First-principles data

CaB2GeO6 (R-3) / MACE-MPA-0 (machine-learned potential) / volume 10.3 Å³/atom
MgBe₄SSe₄ (R3m), (101̄0) in-plane biaxial strain of +3% / GW (G0W0@r2SCAN) / theoretical smallest direct gap 3.902 eV
UO₃ (P2₁2₁2₁), under +5.4% shear between [100] and [010] / r2SCAN+SOC / energy relative to the unstrained cell 12.37 meV/atom / shear stress 5.324 GPa
CaRhAs (P213), at 2 GPa / r2SCAN / volume 21.0 Å³/atom
La₂Y₃PdPt (P1̄) / PBEsol / volume 27.0 Å³/atom
Ba₃FeSn₂O₉ (P3̄m1), pressurized to 2.5 GPa / r2SCAN / density of states within about 0.4 eV of the Fermi level 0.103 states/eV per atom / spin polarisation near the Fermi level 91.30 % / largest spin moment on one atom 3.499 μB
CuTaVO₆ (P1̄), ordered, space group P1̄, 33% unlike pairs / r2SCAN (remark: not the ground state) / largest spin moment on one atom 0.663 μB / energy relative to the P1 order -11.07 meV/atom
Cu₂CoS₃ (Pmmn) / PBEsol / volume 17.5 Å³/atom
Co₅Pd (P4/mmm), (110) in-plane biaxial strain of -1.5% / PBEsol / density of states within about 0.2 eV of the Fermi level 1.119 states/eV per atom / spin polarisation near the Fermi level -72.04 % / largest spin moment on one atom 1.691 μB / mean in-plane stress, positive in tension -4.847 GPa
CuBC₄N₄ (P4̄3m), (110) in-plane biaxial strain of +1% / PBEsol / volume 15.5 Å³/atom
InAl₃N₃P (Cm) / WC / theoretical band gap 0.00 eV
C₁₀H₂₂Cl₄Se₂Sn (C2/c) / HSE06+D3 (remark: doubtful) / hole mass (harmonic mean over directions) 8.158 m_e